DFT results

Compound & Space group & Functional & Result \\
\hline
Ni4CuAl5 & P4/mmm & r²SCAN & ⟨q_Bader⟩(Ni) -1.92 e; ⟨q_Bader⟩(Cu) -1.38 e; ⟨q_Bader⟩(Al) 1.82 e \\
Sr4AlSn3 & Pmm2 & r²SCAN & ⟨q_Bader⟩(Sr) 1.33 e; ⟨q_Bader⟩(Al) -0.72 e; ⟨q_Bader⟩(Sn) -1.54 e \\